Simulation summary

r²SCAN+U predicts that the (001) face of MoO₃-II has a surface energy per unit area of 0.07 J m⁻².